PBEsol run on (10-10)-oriented trigonal CoCuSn2 surface in P-3m1, 3.4 Å film (remark: doubtful) finished: DOS within ~0.2 eV of EF = 1.032 states/eV per atom
HSE06@PBE run on trigonal ZrSSe in P3m1, 2D sheet, 1 layer finished: computed smallest direct gap = 2.316 eV
PBEsol run on (001)-oriented orthorhombic ZrTi4N5 surface in Immm, 7.6 Å film finished: work function = 3.05 eV
vdW-DF-C09 run on orthorhombic PbHfO3 in Pbam, neutral lead vacancy (VPb) (8-fold site), 40-atom cell, from the pure elements (remark: doubtful: it includes the strain energy of another functional's geometry) finished: defect formation enthalpy ΔHf = 4.82 eV
PBEsol run on (100)-oriented orthorhombic Ni4As3Bi surface in Imm2, 3.7 Å film finished: DOS within ~0.2 eV of EF = 0.511 states/eV per atom
PBE run on trigonal Au3AgIn in P3m1 finished: DOS within ~0.2 eV of EF = 0.331 states/eV per atom, stiffness matrix element C11 = 90.23 GPa, stiffness matrix element C12 = 101.7 GPa, stiffness matrix element C13 = 73.19 GPa, stiffness matrix element C33 = 112.7 GPa, stiffness matrix element C44 = 7.96 GPa
PBE run on cubic Hf4Si3GeO16 in P-43m finished: HfSiO4–HfGeO4 mixing energy (F-43m endmembers as reference) = 1.821 meV/atom
PBEsol run on Tl2BiSbTe4 in P-1, Zn substituting for Tl, 1 in 8 (remark: doubtful) finished: substitution energy = 1.03 eV
PBEsol run on Hf2ZrCN2 in P3m1, neutral Hf-on-Zr antisite, 24-atom cell finished: DOS within ~0.4 eV of EF = 0.279 states/eV per atom
PBE run on SiS2, silicon-site indium (InSi) in a sheet, 1 in 8 finished: substitution energy = 1.94 eV
PBE+D3 run on rhombohedral Sb2Se2Te in R-3m finished: me* = 0.10 m_e
r²SCAN run on (100)-oriented tetragonal Ni2MnGa surface in I4/mmm, 3.7 Å film finished: work function = 4.26 eV
PW91 run on (11-20)-oriented trigonal ZnSiN2 surface in P3m1, 9.1 Å film (remark: doubtful: it includes the strain energy of another functional's geometry) finished: surface formation energy = 1.04 J m-2
PBEsol run on orthorhombic RuCoAl12 in Amm2, neutral aluminum vacancy (VAl) (next to 9 Al and 2 Ru), 28-atom cell finished: DOS within ~0.4 eV of EF = 0.320 states/eV per atom
r²SCAN run on (111)-oriented cuprite-type Ag2O surface, 5.4 Å film (remark: doubtful: it includes the strain energy of another functional's geometry) finished: surface formation energy = 0.65 J m-2
PBE+D3 run on rhombohedral LiAlPI in R3m, lithium-site zinc (ZnLi), 1 in 7 finished: DOS within ~0.4 eV of EF = 0.182 states/eV per atom
PET-MAD-S 1.6 (machine-learned potential) run on MgZnSSe in P3m1, neutral Se vacancy (next to 4 Mg), 48-atom cell, from the pure elements finished: defect formation enthalpy ΔHf = 4.33 eV
PBEsol run on monoclinic HfO2 in P21/c, (001) surface, 10.3 Å film finished: ionization potential (IP) = 7.11 eV
r²SCAN run on (010)-oriented orthorhombic MgZnO2 surface in Pmc21, 5.6 Å film finished: electron affinity = 2.89 eV
revPBE run on (110)-oriented tetragonal NaScHgCd surface in P4mm, 7.4 Å film (remark: doubtful: it includes the strain energy of another functional's geometry) finished: surface formation energy = 0.81 J m-2
PBEsol run on (11-20)-oriented KO3Cl phase II surface, 11.4 Å film finished: electron affinity = 1.28 eV
r²SCAN run on (010)-oriented orthorhombic Mo3WSi8 surface in Immm, 7.9 Å film finished: DOS within ~0.2 eV of EF = 0.375 states/eV per atom
PET-MAD-S 1.6 (machine-learned potential) run on hexagonal SnGe in P63/mmc (remark: doubtful: it relaxed to a cell whose proportions differ from the given one's by over 8%) finished: mean atomic volume = 24.5 Å^3/atom
PBE run on Mg5Au in R32, Cu substituting for Au, 1 in 4 (remark: doubtful: it includes the strain energy of another functional's geometry) finished: substitution energy = 1.41 eV
PBEsol run on rhombohedral Hf2Zr2TiN5 in R-3m finished: lattice constant a = 3.163 angstrom, lattice constant c = 38.58 angstrom
optB88-vdW run on trigonal Hf2ZrC3 in P-3m1, neutral native carbon interstitial (C_i), 24-atom cell finished: DOS within ~0.4 eV of EF = 0.166 states/eV per atom
CHGNet 0.3.0 (machine-learned potential) run on (100)-oriented β-Sn-type InSb surface, 14.5 Å film finished: surface formation energy = 0.12 J m-2
PBEsol run on (001)-oriented cubic PdSb2 surface in Pa-3, 6.5 Å film finished: work function = 4.56 eV
AM05 run on trigonal TaSiC2 in P3m1, neutral hydrogen interstitial (H_i), 36-atom cell, from the pure elements (remark: doubtful: it includes the strain energy of another functional's geometry) finished: defect formation enthalpy ΔHf = 0.71 eV
PBE run on antifluorite Li2Se finished: total (electronic + ionic) dielectric constant = 8.2
AM05 run on (110)-oriented orthorhombic TiSnTe4 surface in Imma, 11.4 Å film finished: DOS within ~0.2 eV of EF = 0.467 states/eV per atom
PBE run on (110)-oriented cubic Na2CdPb surface in F-43m, 10.6 Å film finished: work function = 3.04 eV